First-principles data

Task: estimate the PBEsol result for the (221)[1-10] Σ9 symmetric tilt grain boundary in fcc Cu (tension normal to the boundary at 0 K, lateral lattice fixed, 40-site bicrystal, minimum width 2.5 Å, boundary spacing 12 Å, 450 eV cutoff) (remark: not checked against measurements; usually a few % past an instability).
Answer: ideal strength in tension, taken as the highest normal stress 16.4 GPa